First-principles data

Compound	Space group	Theory	Result
Ta7MoN8	P-6m2	PBEsol	shear modulus 252 GPa; Young's modulus 615 GPa
NdNiIn	P-62m	r2SCAN	density 8.23 g/cm³; energy above competing phases 4 meV/atom; states at Fermi level 0.95 per eV per atom